Simulation summary

Compound	Symmetry	Case	Theory	Remark	Result
Ce$_{4}$Mn$_{4}$SiGe$_{3}$	I4mm	under 20 GPa pressure	HISS	-	mean density of states in a window of roughly ±0.4 eV centred on E$_{F}$ 0.555 states/eV per atom
Ti-Mn compound Ti$_{3}$Mn	Immm	-	DFT (PBEsol)	-	lowest ω$_{opt}$(Γ) (< 0 if imaginary) 92.72 1/cm
In4AlAs5	I-4	on the lattice of In4AlP5	evGW0@r²SCAN	-	theoretical direct band gap 1.533 eV
1T-HfSe2	P-3m1	-2.4% uniaxial strain along [11-20]	HSE06+D3(BJ)	without LO-TO splitting	highest-frequency Γ mode without LO–TO splitting 240 1/cm
Zr3GeO8	I-42m	+2% biaxial strain in the (110) plane	hybrid DFT (HSE06)	-	theoretical direct band gap 5.864 eV
MgSc$_{2}$SiO$_{6}$	R$\bar{3}$	-	DFT (PBEsol)	-	Hill-averaged shear modulus G$_{H}$ 92.84 GPa; Hill-averaged Young's modulus 231.2 GPa; elastic constant C$_{11}$ 334.4 GPa; elastic constant C$_{12}$ 129.2 GPa; elastic constant C$_{13}$ 53.11 GPa
manganese iridium cobalt germanide (MnIrCoGe)	F$\bar{4}$3m	-	DFT (PBEsol)	-	lowest ω$_{opt}$(Γ) (< 0 if imaginary) 180.4 1/cm
cadmium mercury sulfide (Cd$_{3}$Hg$_{2}$S$_{5}$)	R3m	-	PET-OMAD-S+D3(BJ) (machine-learned potential)	-	cell volume per atom 24 Å^3/atom